Simulation summary

ScCu$_{2}$O$_{4}$ [No. 15], Lu atom occupying a Sc lattice site, site fraction 1/4 | HSE06 | substitution energy -0.34 eV
Ag2GeS2Se [Cmc21], (110) surface, 12.0 Å film | r2SCAN+SOC (remark: doubtful: it includes the strain energy of another functional's geometry) | E$_{surf}$ 0.29 J/m^2
Y$_{2}$OS$_{2}$ [No. 14], As atom occupying a S lattice site (5-fold site), site fraction 1/16 | vdW-DF2 | net spin magnetisation per cell 0.998 μ_B | highest spin magnetic moment among all atomic sites 0.280 μ_B
HfSbSe$_{4}$ [No. 12], two-dimensional crystal, 2-layer slab | r2SCAN+D3(BJ) | near-Fermi-level density of states (DOS, window half-width ≈ 0.2 eV) 0.321 states/eV per atom
Hf$_{2}$SSe$_{3}$ [No. 31], two-dimensional crystal, 1L | LDA | directionally averaged hole effective mass (harmonic mean) 0.174 mₑ
HfRh$_{4}$Ga$_{3}$ [No. 123], neutral Ga vacancy defect (site 3 of 3), 32 atoms per supercell, pure elements as reference | r2SCAN+SOC | E$_{f}$ 1.41 eV
Y$_{3}$Rh$_{2}$In (110) surface [No. 123], 7.2 Å thick | PBEsol | E$_{surf}$ 1.23 J/m^2
RuCo$_{3}$Ni$_{3}$ (11$\bar{2}$0) surface [No. 160], 5.0 Å thick | PBEsol | net magnetic moment μ 1.01 μ_B/atom
Mg$_{3}$PdGa$_{2}$Al$_{3}$ (10$\bar{1}$0) surface [No. 189], 17.8 Å thick | HLE17 | work function φ 4.46 eV
A15 V$_{3}$Pt, Al atom occupying a Pt lattice site, 25% Al doping | PBEsol+DMFT | long-time d-shell moment in the paramagnet (maximum over sites) 0.283 μ_B | max. instantaneous d moment 1.910 μ_B
FeGeOSe [No. 29], two-dimensional crystal, 2-layer slab | BEEF-vdW (remark: not the ground state) | net magnetic moment μ 1.00 μ_B/atom
K2NbCl6 [P4/mnc], neutral Nb vacancy, 36-atom cell | BEEF-vdW | near-Fermi-level density of states (DOS, window half-width ≈ 0.4 eV) 0.515 states/eV per atom
Mg$_{2}$CdZnTe$_{4}$ [No. 25], neutral Te vacancy defect (next to 2 Cd and 2 Mg), 32 atoms/cell | HSE06 | calculated largest energy gap near the Fermi level 2.305 eV | calculated E$_{LUMO}$ − E$_{HOMO}$ 2.305 eV
LaYAg$_{2}$ [No. 225], Pt atom occupying an Ag lattice site, site fraction 1/16 | HSE06 | near-Fermi-level density of states (DOS, window half-width ≈ 0.4 eV) 0.661 states/eV per atom
Ti$_{2}$Co$_{2}$Al [No. 127] | MACE-MPA-0 (machine-learned potential) | volume 13.6 Å3/atom
TlTaF$_{6}$ [No. 166], neutral F self-interstitial, 24 atoms/cell | r2SCAN | largest atomic shift in the host crystal 1.630 Å